We ran ωB97X-D3(BJ) on gaseous BrO2 (name: bromine dioxide) and found that its Hirshfeld charge on the Br atom is 0.58 e, its Hirshfeld charge on each O atom is -0.29 e, its Hirshfeld spin population on the Br atom is 0.37 and its Hirshfeld spin population on each O atom is 0.31. When gaseous HBr⁻ (doublet, in loosely held pieces, anion of: hydrogen bromide) is calculated with ωB97X-D3(BJ) (remark: the ion is at best metastable), the Hirshfeld charge on the Br atom is -0.79 e, the Hirshfeld charge on the H atom is -0.21 e, the Hirshfeld spin population on the Br atom is 0.28 and the Hirshfeld spin population on the H atom is 0.72.